First-principles data

TaCoGe (space group Pnma)
functional: r²SCAN
formation energy: -0.36 eV/atom

ordered Zr₀.₅Ti₀.₅Nb₄ (space group P4/mmm)
functional: r²SCAN
formation energy: 0.05 eV/atom

La3Os (space group Cmcm)
functional: r²SCAN
formation energy: -0.13 eV/atom

SrBeBiH (space group P3m1)
functional: r2SCAN+rVV10
formation energy: -0.61 eV/atom

Mg3O2(OH)2 (space group P-3m1)
functional: r2SCAN+rVV10
formation energy: -2.39 eV/atom

IrTeI (space group P2₁/m)
functional: r2SCAN+rVV10
formation energy: -0.21 eV/atom

Hg₂SbF₇ (space group P2/m)
functional: r2SCAN+D4
formation energy: -2.06 eV/atom

RhPdBe2 (space group P4/mmm)
functional: r²SCAN
formation energy: -0.67 eV/atom

francium barium phosphide (FrBaP) (space group R3̄m)
functional: r2SCAN+rVV10
formation energy: -0.81 eV/atom

K3V5O14 (space group P31m)
functional: r²SCAN
formation energy: -2.54 eV/atom

Ba₂C₆As (space group R3̄m)
functional: r2SCAN+rVV10
formation energy: -0.44 eV/atom

AgGa2 (space group Fm-3m)
functional: r²SCAN
formation energy: 0.07 eV/atom

LiLu(CN₂)₂ (space group C2/m)
functional: HSE
formation energy: -0.75 eV/atom

Na3AlF6 (space group P-31m), no spin
functional: r2SCAN+rVV10
formation energy: -3.36 eV/atom
lab value: Na3AlF6 (P21/c): formation enthalpy = -3301.2 kJ/mol

palladium beryllium hydride (Pd₃BeH) (space group P4/mmm)
functional: r²SCAN
formation energy: -0.34 eV/atom

KSCl6 (space group R-3m)
functional: r²SCAN
formation energy: -0.62 eV/atom